Simulation summary

GGA-PBE run on O6Pb2TiZr in #123, input structure: Cmmm, pressure: 5 GPa finished: enthalpy relative to the P4/mmm structure = 0.000 meV/atom